First-principles data

crystal; space group; system; functional; remark; formation energy [eV/atom]; measured
KAg₂PSe₄; I-42m; -; PET-OMat-S+D3(BJ) (machine-learned potential); -; -0.36; -
KNO₂; P2₁/c; -; LDA; doubtful: it includes the strain energy of another functional's geometry; -1.17; KNO2 (rhombic): formation enthalpy -88.39 kcal/mol (298 K)
TiZnIn₂; P4/mmm; -; r2SCAN+rVV10; -; -0.20; -
Ti₄AlN₃; P6₃/mmc; -; r2SCAN+rVV10; -; -1.71; -
MnAlSi; P4/nmm; -; HSE06; doubtful: it includes the strain energy of another functional's geometry; -0.01; -
Ag2SiTe3; P21/c; -; PBEsol; -; -0.02; -
Ti₅Ru; P6₃/mmc; -; r2SCAN+SOC; doubtful: it includes the strain energy of another functional's geometry; -0.18; -
CoPdNi₂; P4/mmm; -; HSE06; doubtful: it includes the strain energy of another functional's geometry; -0.04; -
ZrMoHfTaC₂N₂; C2/m; -; r2SCAN; -; -1.08; -
HfTa5Ag2; P-4m2; -; BEEF-vdW; doubtful: it includes the strain energy of another functional's geometry; 0.28; -
YGe2TaO8; I-4m2; -; LDA; doubtful: it includes the strain energy of another functional's geometry; -2.72; -
Mg₂La₃Au₃Sn; Amm2; -; BEEF-vdW; doubtful: it includes the strain energy of another functional's geometry; -0.72; -
X1-Lu₂SiO₅; -; -; r2SCAN+rVV10; -; -3.67; -
LaIr2Al2; P4/nmm; -; optB88-vdW; doubtful: it includes the strain energy of another functional's geometry; -0.90; -
Y₅Ge₆; Cmmm; -; r2SCAN+D3(BJ)-ATM; -; -0.90; -
Zr2SeTe3; Pm; -; HSE06+D3(BJ); doubtful: it includes the strain energy of another functional's geometry; -1.14; -
Ba₄Bi₂S; C2/m; -; r2SCAN+SOC; doubtful: it includes the strain energy of another functional's geometry; -1.43; -
D024 ZrPt₃; P6₃/mmc; -; r2SCAN+D3(BJ)+SOC; doubtful: it includes the strain energy of another functional's geometry; -1.09; formation enthalpy -552 kJ/mol (298 K)
Rb₅KAsBi; P3m1; -; r2SCAN; -; -0.43; -
BaRhAg2In4; R-3m; -; BEEF-vdW; doubtful: it includes the strain energy of another functional's geometry; -0.22; -
VRuTe₃; R-3; -; BEEF-vdW; -; -0.20; -
ordered Hf₂CSi₀.₅Ge₀.₅; P-6m2; -; r2SCAN; -; -0.89; -
Fe₂Ga₂S₅; P6₃/mmc; sheet, 1L nanosheet; r2SCAN+rVV10; not the ground state; -0.68; -
MnGe₂; I4/mcm; -; r2SCAN; -; 0.07; -